Simulation summary

- PbTi3O7 (P2_1/m): DD-RSH-CAM with spin-orbit coupling calculated energy gap 4.0 eV